monoclinic LaTa₃W₃MoS₁₄ in Pm, monoclinic, spin polarization neglected | r2SCAN+rVV10 | density 6.38 g cm⁻³ | energy of cohesion 5.90 eV/atom
tetragonal Ag₃TaF₈ in I422, tetragonal | r2SCAN | density 6.34 g cm⁻³ | ΔE vs. competing phases 37 meV atom⁻¹ | energy of cohesion 4.29 eV/atom